Computed values

Within DFT (LDA), the (11$\bar{2}$0) TiPtGa surface in P6$_3$/mmc, no. 194 (d$_{slab}$ = 8.7 Å) is found to have an electronic DOS in a window of about ±0.2 eV centered on the Fermi energy of 0.882 states/eV per atom. Neutral Cu in an interstitial position (Cu$_{\mathrm{i}}$) in Zn$_3$In$_2$Se$_6$ in P3m1, no. 156 (33-atom host supercell) was studied in rev-vdW-DF2 (remark: doubtful: the moment doesn't fit the electron count, so bands are partly filled on this k-mesh), where its total magnetization of the cell equals 0.761 Bohr magnetons and its maximum local spin moment equals 0.042 Bohr magnetons. Within DFT (LDA), a neutral Tl-on-Sn antisite (TlSn) in TlSnCl$_3$ in R$\bar{3}$, no. 148 (vs. pure elements, 30 atoms/cell) (remark: doubtful: it includes the strain energy of another functional's geometry) is found to have an E$_f$ of 0.69 eV. Within DFT-PBEsol, C substituting for N (site 2 of 7) in Cr2Ti3Hf2N7 in R3m (4.76% C) is found to have an electronic DOS in a window of about ±0.4 eV centered on the Fermi energy of 0.373 states/eV per atom, a spin polarisation of the electronic states near the Fermi level of -1.60 %, a total magnetization of the cell of 12.81 Bohr magnetons and a maximum local spin moment of 2.033 Bohr magnetons.